Computed values

NiSi (Pmmn), +2.4% uniaxial strain along [010] by PBEsol → longest distance from Ni to its first shell of neighbours 2.654 Å, mean transverse strain -1.208 %